Computed values

sX-LDA run on Mo₄Te₅Se₂S, two-dimensional crystal (remark: doubtful) finished: electron affinity (EA) = 4.0 eV
HSE06 hybrid DFT run on CuCd₂GaTe₄ [I4̄2m, tetragonal], indium dopant on a cadmium site (In_{Cd}), 1 in every 8 substituted finished: calculated widest band gap in the vicinity of the Fermi level = 1.073 eV, calculated HOMO-LUMO energy gap ΔE_HL = 0.000 eV